Calculated properties

crystal & symmetry & system & functional & result \\
\hline
AlMoNiTi & F-43m, No. 216 & - & PBEsol+SOC & DOS near E_F (about ±0.2 eV) 1.218 states/eV per atom \\
AsLaPt & I41md, No. 109 & -1.5% (110) biaxial strain & DFT (PBEsol) & DOS near E_F (about ±0.2 eV) 0.485 states/eV per atom; energy difference ΔE with respect to the unstrained lattice 6.322 meV/atom; ⟨σ_∥⟩ (tension positive) -3.121 GPa \\
NbTiGe2 & P2/m & - & DFT (PBEsol) & DOS near E_F (about ±0.2 eV) 0.535 states/eV per atom; ⟨v_F⟩ 4.423 10⁵ m/s; G_VRH 63.59 GPa; Hill-averaged Young's modulus 166.5 GPa; intraband plasma frequency ω_p (isotropic average) 4.907 eV; orientation-averaged ρλ product 11.70 10⁻¹⁶ Ω m² \\
C3SiTiW & P3m1, No. 156 & - & HSE06 hybrid DFT & DOS near E_F (about ±0.2 eV) 0.285 states/eV per atom \\
AuSbSn2 & R3m, No. 160 & - & BEEF-vdW & DOS near E_F (about ±0.2 eV) 0.510 states/eV per atom; ⟨v_F⟩ 8.238 10⁵ m/s \\
Ti2TaSn & P4/mmm & - & r²SCAN+rVV10 & DOS near E_F (about ±0.2 eV) 0.633 states/eV per atom; ⟨v_F⟩ 3.856 10⁵ m/s \\
Ta2WNb2C5 & P3m1 & - & r2SCAN meta-GGA & DOS near E_F (about ±0.2 eV) 0.636 states/eV per atom \\
BaGe2Zn2 & Fmmm, No. 69 & - & r2SCAN meta-GGA & DOS near E_F (about ±0.2 eV) 0.185 states/eV per atom; orientation-averaged ρλ product 37.34 10⁻¹⁶ Ω m² \\
IrRuY & Imma, No. 74 & +1.5% (001) biaxial strain & DFT-LDA & DOS near E_F (about ±0.2 eV) 1.001 states/eV per atom \\
chi-Co3W & - & - & HSEsol & DOS near E_F (about ±0.2 eV) 0.217 states/eV per atom; spin polarisation of the electronic states near the Fermi level -11.80 %; largest local spin magnetic moment μ_spin 1.108 μ_B \\
Mg4NiRh & Cmmm, No. 65 & -3% equibiaxial strain in (010), other strain components zero & HSE06 hybrid DFT & DOS near E_F (about ±0.2 eV) 0.213 states/eV per atom; energy difference ΔE with respect to the unstrained lattice 15.42 meV/atom; ⟨σ_∥⟩ (tension positive) -5.334 GPa \\
AlNbNiRu & I-4m2, No. 119 & - & r2SCAN meta-GGA & DOS near E_F (about ±0.2 eV) 0.608 states/eV per atom; ⟨v_F⟩ 2.451 10⁵ m/s \\